Ti2Ta2Co (space group I4/mmm, No. 139), neutral Ti on the Co site, relative to the pure elements, supercell of 25 atoms
functional: GGA-PBEsol
energy of formation: 0.8 eV

BiGaO3 (space group Pnma, No. 62), neutral Ga on the Bi site, relative to the pure elements, supercell of 40 atoms
functional: PET-MAD-S 1.6 (machine-learned potential)
energy of formation: -0.7 eV

K2NaLiTe2 (space group P-4m2), neutral Li-on-Na antisite, 48-atom cell, from the pure elements
functional: PET-MAD-S 1.6 (machine-learned potential)
energy of formation: -0.2 eV

HfTi3O8 (space group Cm), neutral Ti vacancy (site 2 of 3), 36-atom cell, from the pure elements
functional: HSE
energy of formation: 16.9 eV

TiPd5Sb (space group P4/mmm), neutral Pd vacancy (10-fold site), 28-atom cell, from the pure elements
functional: r2SCAN+D3(BJ)
remark: doubtful: it includes the strain energy of another functional's geometry
energy of formation: 1.8 eV

InGa7Te2Se6 (space group P3m1), neutral In interstitial, 48-atom cell, from the pure elements
functional: DFT-LDA
remark: doubtful: it includes the strain energy of another functional's geometry
energy of formation: 1.0 eV

6R-calcium disilicide (space group R-3m, No. 166), neutral Ca monovacancy, 24-atom supercell, Si-rich conditions
functional: SCAN+rVV10
remark: doubtful: it includes the strain energy of another functional's geometry
energy of formation: 1.5 eV

Ti3AlCN MAX phase (space group P-3m1, No. 164), neutral N monovacancy, relative to the pure elements, supercell of 48 atoms
functional: optPBE-vdW
remark: doubtful: it includes the strain energy of another functional's geometry
energy of formation: 3.8 eV

Na16Ba6N (space group Im-3m), neutral Ba vacancy, 46-atom cell, from the pure elements
functional: PET-OMat-S (machine-learned potential)
energy of formation: 0.5 eV

BaAlSiF (space group P4/nmm), neutral Ba vacancy, 32-atom cell, from the pure elements
functional: WC
remark: doubtful
energy of formation: 5.0 eV

Hf2TaSe3Te3 (space group P3m1, No. 156), neutral native Te interstitial, relative to the pure elements, supercell of 36 atoms
functional: TM
remark: doubtful: it includes the strain energy of another functional's geometry
energy of formation: 1.3 eV

TiRuNiAl (space group F-43m, No. 216), neutral Al on the Ru site, relative to the pure elements, supercell of 32 atoms
functional: PET-OMat-S (machine-learned potential)
energy of formation: 1.5 eV

Ta7Ir (space group Pm-3), neutral O interstitial, 32-atom cell, Ir-rich
functional: SevenNet-l3i5 (machine-learned potential)
energy of formation: 0.7 eV

Ba2LuBiO6 (space group C2/m, No. 12), neutral O monovacancy (5-fold site), relative to the pure elements, supercell of 30 atoms
functional: r2SCAN+rVV10
energy of formation: 3.2 eV

V2WB6 (space group P6/mmm, No. 191), neutral vanadium monovacancy, relative to the pure elements, supercell of 27 atoms
functional: SevenNet-0 (machine-learned potential)
energy of formation: 1.6 eV

Ca8BiSb5 (space group I-4, No. 82), neutral native Ca interstitial, relative to the pure elements, supercell of 28 atoms
functional: GGA-PBEsol
energy of formation: 0.4 eV

Pt8PdAl2 (space group P-1, No. 2), neutral Al monovacancy, relative to the pure elements, supercell of 33 atoms
functional: PET-OMat-S (machine-learned potential)
energy of formation: 3.3 eV

ScPt2Zn (space group P63/mmc, No. 194), neutral native Sc interstitial, relative to the pure elements, supercell of 32 atoms
functional: r²SCAN
energy of formation: -1.2 eV

Ni9In2Sb (space group P4/mmm, No. 123), neutral In on the Ni site (site 4 of 4), relative to the pure elements, supercell of 48 atoms
functional: r²SCAN
energy of formation: 0.9 eV

ZrIn2Al (space group I4/mmm, No. 139), neutral native Al interstitial, relative to the pure elements, supercell of 36 atoms
functional: r2SCAN+SOC
remark: doubtful: it includes the strain energy of another functional's geometry
energy of formation: 1.8 eV

AgCN4H4 (space group P-1, No. 2), neutral H monovacancy (site 3 of 4), relative to the pure elements, supercell of 40 atoms
functional: r2SCAN+D4
energy of formation: 1.9 eV

VWIr2 (space group P4/mmm, No. 123), neutral Ir monovacancy, relative to the pure elements, supercell of 32 atoms
functional: rMS-RPBEl
remark: doubtful: it includes the strain energy of another functional's geometry
energy of formation: 3.9 eV

Sc2InGaN4 (space group R3m, No. 160), neutral N monovacancy (next to 6 Sc), relative to the pure elements, supercell of 32 atoms
functional: r2SCAN+D3(BJ)-ATM
energy of formation: 4.9 eV

Hf3ZrS5Te3 (space group P3m1), neutral Te-on-S antisite (site 1 of 5), 48-atom cell, from the pure elements
functional: rev-vdW-DF2
remark: doubtful: it includes the strain energy of another functional's geometry
energy of formation: 1.5 eV

HgZn3S3Se (space group R3m, No. 160), neutral Se on the S site (site 5 of 6), relative to the pure elements, supercell of 48 atoms
functional: GGA-PBEsol
energy of formation: 0.3 eV

cesium strontium trifluoride (CsSrF3) (space group P4/mbm, No. 127), neutral Sr on the Cs site, relative to the pure elements, supercell of 40 atoms
functional: SevenNet-0 (machine-learned potential)
energy of formation: -1.9 eV

Pt2AgGa2 (space group P4/mbm, No. 127), neutral Pt on the Ag site, relative to the pure elements, supercell of 30 atoms
functional: HSE
remark: doubtful: it includes the strain energy of another functional's geometry
energy of formation: -0.2 eV

Nb2CuSn (space group P4/mmm, No. 123), neutral Sn monovacancy, relative to the pure elements, supercell of 32 atoms
functional: HSE
remark: doubtful: it includes the strain energy of another functional's geometry
energy of formation: 3.8 eV

HfSiC2 (space group P3m1, No. 156), neutral Si on the Hf site (site 3 of 4), relative to the pure elements, supercell of 48 atoms
functional: r²SCAN
energy of formation: 0.7 eV

Ca3YAl8 (space group P3m1, No. 156), neutral B interstitial, relative to the pure elements, supercell of 36 atoms
functional: rSCAN
remark: doubtful: it includes the strain energy of another functional's geometry
energy of formation: 1.3 eV

CuGaSiO4 (space group I212121), neutral F interstitial, 28-atom cell, from the pure elements
functional: r²SCAN
energy of formation: -2.6 eV

In4GaAl2As7 (space group R3m, No. 160), neutral Ga on the In site (site 4 of 4), relative to the pure elements, supercell of 42 atoms
functional: MACE-MPA-0 (machine-learned potential)
energy of formation: -0.2 eV